formula, symmetry, system, theory, remark, net moment [μB per atom]
manganese phosphorus triselenide, C2/m, -, DFT (LDA), -, 0.90
Ni2CoMn(110), Pmmm, thickness t = 8.3 Å, DFT (PBE), doubtful, 1.63